Computed values

According to DFT-PBEsol, MgO<sub>2</sub>Sr (No. 62) (remark: doubtful: this method may have relaxed the cell to another structure than the given one) has a V/N of 13.2 A^3/atom.